DFT results

WMoSSe3 (space group P2_1/m), two-dimensional crystal, 1 layer by r²SCAN+D3(BJ)-ATM => directional harmonic mean hole mass ⟨1/mh*⟩⁻¹ 0.508 m_e
β-As2Te3, two-dimensional crystal, 1 layer by MS2 => directional harmonic mean hole mass ⟨1/mh*⟩⁻¹ 0.224 m_e
In3Al2P3Sb2 (space group Cm) by vdW-DF2 (remark: doubtful) => directional harmonic mean hole mass ⟨1/mh*⟩⁻¹ 0.107 m_e
W3SeO12 (space group C2) by PBEsol (remark: doubtful) => directional harmonic mean hole mass ⟨1/mh*⟩⁻¹ 3.917 m_e
NaBC (space group P-6m2) by PBEsol => directional harmonic mean hole mass ⟨1/mh*⟩⁻¹ 0.360 m_e, modulus of rigidity (Hill average) 110.8 GPa, modulus of elasticity (Hill average) 262.9 GPa, C11 496.7 GPa, C12 75.42 GPa, C13 3.50 GPa
Ga5PAs3Sb (space group Imm2) by r2SCAN => directional harmonic mean hole mass ⟨1/mh*⟩⁻¹ 0.122 m_e
La2NSeF (space group C2/m) by r2SCAN (remark: doubtful) => directional harmonic mean hole mass ⟨1/mh*⟩⁻¹ 1.657 m_e
WTe2 (space group P-6m2), sheet, 3 layers by r2SCAN => directional harmonic mean hole mass ⟨1/mh*⟩⁻¹ 0.396 m_e
Cs3AlGa2Bi3H3 (space group R3) by r2SCAN => directional harmonic mean hole mass ⟨1/mh*⟩⁻¹ 0.054 m_e, modulus of rigidity (Hill average) 14.55 GPa, modulus of elasticity (Hill average) 36.27 GPa, excess enthalpy over a mechanical mixture of P3m1 CsGaBiH and P3m1 CsAlBiH 1.890 meV/atom, isotropic Poisson ratio (VRH) 0.247, aggregate compressional wave velocity VP 2.812 km/s
Rb2PdBr2ClI (space group Amm2) by PBEsol (remark: doubtful) => directional harmonic mean hole mass ⟨1/mh*⟩⁻¹ 2.326 m_e
ZrSn2S6 (space group P-31m), two-dimensional crystal, 3 layers by r²SCAN+D3(BJ) => directional harmonic mean hole mass ⟨1/mh*⟩⁻¹ 2.391 m_e
La4AlGa3O12 (space group P-1) by HISS (remark: doubtful) => directional harmonic mean hole mass ⟨1/mh*⟩⁻¹ 1.181 m_e
CuBiSF2 (space group Cmcm) by r2SCAN => directional harmonic mean hole mass ⟨1/mh*⟩⁻¹ 0.794 m_e
AgAl3As2Te2 (space group P-4m2) by r2SCAN => directional harmonic mean hole mass ⟨1/mh*⟩⁻¹ 0.694 m_e
LaInZnTe3 (space group P2_1/m) by mBJ => directional harmonic mean hole mass ⟨1/mh*⟩⁻¹ 0.600 m_e
Cs3Bi3S3Te2Se (space group Cm) by r²SCAN+rVV10 (remark: doubtful) => directional harmonic mean hole mass ⟨1/mh*⟩⁻¹ 0.941 m_e
Li8Be4SnGe3 (space group P-43m) by HSEsol => directional harmonic mean hole mass ⟨1/mh*⟩⁻¹ 0.114 m_e
Sr2CaMgCl8 (space group Immm) by PBEsol => directional harmonic mean hole mass ⟨1/mh*⟩⁻¹ 2.234 m_e, highest Gamma-point phonon wavenumber of the calculated cell 266.5 1/cm, excess enthalpy over a mechanical mixture of Cmmm SrCaCl4 and Cmmm SrMgCl4 1.681 meV/atom
YLu3W4N12 (space group C2) by optPBE-vdW => directional harmonic mean hole mass ⟨1/mh*⟩⁻¹ 0.914 m_e
YAgS2 (space group P-42_1m) by optB86b-vdW => directional harmonic mean hole mass ⟨1/mh*⟩⁻¹ 0.670 m_e
orthorhombic ZnSnN2 (space group Pna21) by r2SCAN => directional harmonic mean hole mass ⟨1/mh*⟩⁻¹ 0.235 m_e
CaAg2GeF8 (space group Cmmm) by PBEsol (remark: doubtful) => directional harmonic mean hole mass ⟨1/mh*⟩⁻¹ 5.109 m_e
Ba2CaB2Se3S3 (space group P1) by r2SCAN (remark: doubtful) => directional harmonic mean hole mass ⟨1/mh*⟩⁻¹ 0.747 m_e
AlInGa3P5 (space group Cm) by r²SCAN+D3(BJ) => directional harmonic mean hole mass ⟨1/mh*⟩⁻¹ 0.251 m_e
BaSr2In3Sn3H3 (space group R3) by r2SCAN => directional harmonic mean hole mass ⟨1/mh*⟩⁻¹ 0.088 m_e, excess enthalpy over a mechanical mixture of P3m1 BaInSnH and P3m1 SrInSnH 0.455 meV/atom
W3SeS4Te (space group Cm) by rev-vdW-DF2 => directional harmonic mean hole mass ⟨1/mh*⟩⁻¹ 0.878 m_e, excess enthalpy over a mechanical mixture of Cm W3Se5Te and Cm W3S5Te -5.263 meV/atom
Ga4AlP4Sb (space group Cm) by PBEsol (remark: doubtful) => directional harmonic mean hole mass ⟨1/mh*⟩⁻¹ 0.281 m_e
Zn8N4HF3 (space group C222) by PBEsol (remark: doubtful) => directional harmonic mean hole mass ⟨1/mh*⟩⁻¹ 1.174 m_e
Tl2SeSO4F2 (space group Pm) by r2SCAN (remark: doubtful) => directional harmonic mean hole mass ⟨1/mh*⟩⁻¹ 2.237 m_e
VGeO4 (space group I4_1md) by r2SCAN => directional harmonic mean hole mass ⟨1/mh*⟩⁻¹ 3.916 m_e, maximum local spin moment 1.022 μB, median of the optical transition energies 5.601 eV
ZrSn2S5Se (space group Cm), two-dimensional crystal, 1 layer by rVV10 => directional harmonic mean hole mass ⟨1/mh*⟩⁻¹ 0.295 m_e
Fr2KAlCl6 (space group Fm-3m) by GAM (remark: doubtful) => directional harmonic mean hole mass ⟨1/mh*⟩⁻¹ 2.650 m_e